First-principles data

TaMo3 (Immm) was studied in r²SCAN, where its a-axis length equals 4.499 Å, its b equals 4.504 Å, its unit cell dimension c equals 6.363 Å, its theoretical density equals 12.08 g/cm³, its avg. NN distance r$_{NN}$ equals 2.755 Å and its average distance d$_{avg}$ from Ta to the 8 nearest atoms equals 2.756 Å.

D022 Al$_{3}$Nb (-0.5% uniaxial strain along [100]) was studied in MS-B86bl, where its density of states N(E) averaged over approximately E$_{F}$ ± 0.2 eV equals 0.155 states/eV per atom, its Fermi velocity averaged over the Fermi surface equals 2.869 10⁵ m/s, its strain energy per atom equals 0.288 meV/atom and its longitudinal stress in uniaxial tension (+) or compression (−) equals -1.070 GPa.

PdAgSrGe$_{2}$ (#119) was studied in GGA-PBEsol, where its bulk modulus equals 83 GPa.

ordered Ti$_{2}$CS$_{0.5}$Se$_{0.5}$ (#187) was studied in PBEsol+DMFT, where its maximum dynamically screened moment of a d shell in the paramagnetic state equals 0.076 μ_B, its largest instantaneous d-shell moment m$_{inst}$ equals 1.553 μ_B and its mass enhancement m*/m equals 1.132.

In4As2NP (Cm) was studied in MACE-MPA-0 (machine-learned potential) (remark: without LO-TO splitting), where its ω$_{max}$(Γ) equals 433 cm-1.

Within AM05, VTiSi (#129) (+1% uniaxial strain along [100]) is found to have a theoretical band gap of 0.00 eV.

Within HISS, GaMg$_{3}$La$_{4}$ (#166) (remark: without LO-TO splitting) is found to have an ω$_{max}$(Γ) of 208 cm-1.

Within r²SCAN, CuAu (#166) is found to have a theoretical density of 14.57 g/cm³, an avg. NN distance r$_{NN}$ of 2.670 Å, an a-axis length of 2.857 Å, a unit cell dimension c of 12.60 Å and a shortest interatomic distance involving Au of 2.670 Å. In the lab, CuAu (tetra-auricupride, P4/mmm) shows a density of 15.03 g/cm³.